{"compound": "TiAlC2", "space_group": "R-3m", "method": "PET-OMAD-S (machine-learned potential)", "modulus of rigidity (Hill average) [GPa]": 105.2, "E_Hill [GPa]": 277.5, "elastic constant C11 [GPa]": 438.9, "elastic constant C12 [GPa]": 176.5, "elastic constant C13 [GPa]": 179.0, "elastic constant C33 [GPa]": 356.2}
{"compound": "YScTa2O8", "space_group": "P2", "method": "SevenNet-l3i5 (machine-learned potential)", "modulus of rigidity (Hill average) [GPa]": 54.52, "E_Hill [GPa]": 145.2, "ν (Hill average)": 0.332}